Computed values

crystal & symmetry & case & functional & remark & result & lab value \\
\hline
ordered SnSe0.25S0.75 & Pm & - & GGA-PBEsol & doubtful: it includes the strain energy of another functional's geometry & formation energy per atom -0.48 eV/atom & - \\
WSn2 & P6222 & - & r²SCAN & - & cell volume per atom 19.5 Å³ per atom & - \\
GaAlAs2 & P3m1 & - & PET-OMat-S (machine-learned potential) & - & cell volume per atom 23.7 Å³ per atom & - \\
ZnSb2 & Pa-3 & - & LDA & - & mass density 7.300 g/cc; average nearest-neighbor distance 2.713 angstrom; length of lattice vector a 6.550 angstrom; mean bond length between the Zn site and its 6 nearest neighbours 2.713 angstrom & - \\
AgCl & F-43m & - & GGA-PBE & doubtful & direction-averaged optical dielectric constant 3.766 & AgCl (NaCl type, Fm-3m): electronic permittivity 4 (infrared reflectivity oscillator fit) \\
O2-type lithium cobalt oxide & - & under biaxial strain of -2.25% in the (0001) plane, other dimensions fixed & GGA-PBEsol & - & calculated minimum direct band gap 1.077 eV & - \\
IrCoAl2 & Fm-3m & [111] axis strained uniaxially by -1% & MACE-MPA-0 (machine-learned potential) & - & E_strain 1.352 meV/atom; σ (uniaxial, tension positive) -3.429 GPa & - \\
ordered W0.5Mo0.5O3 & Amm2 & [100]–[010] shear strain: +1.2% & GGA-PBEsol & doubtful & calculated band-gap energy 1.21 eV & - \\